compound & case & method & remark & net spin within the atom's Voronoi cell [electrons] & PAW-sphere s spin population of the atom [electrons] & p contribution to the site's PAW-sphere spin magnetisation [electrons] & integrated d spin density inside the atomic PAW sphere [electrons] \\
\hline
monoclinic hafnium(IV) oxide & interstitial W, charge -3, spin 1/2, about C1 symmetry, nucleus: Hf with 7 O at 2.06 to 2.35 Å and 1 W at 2.73 Å, 2.73 Å from the atom with the most spin & HSE06 & this charge is never the stable one & 0.034 & 0.001 & 0.001 & 0.019 \\